Simulation summary

- La4V5Si4O22 [P-1]: r2SCAN+U and HSE06 low-frequency dielectric constant 21.1
- SrCrP2O7 [P21/c], for T = 300 K: r2SCAN+U upper cut-off frequency enclosing 50% of the integrated spectral thermal conductivity κ(ω) 56 cm⁻¹, upper cut-off frequency enclosing 90% of the integrated spectral thermal conductivity κ(ω) 173 cm⁻¹
- omeiite (OsAs2) [Pnnm]: DFT-r2SCAN Fröhlich polaron constant α of conduction electrons 0.437, electron polaron binding energy E_p 14 meV, e⁻ polaron eff. mass 0.93 m_0, Fröhlich polaron coupling constant for holes 0.482, E_b (hole polaron) 15 meV, polaronic hole mass 1.1 m_0
- Cs2PbO3 [Cmcm]: DFT-r2SCAN constant-volume specific heat (Cv, 298 K) 0.256 J/(g K)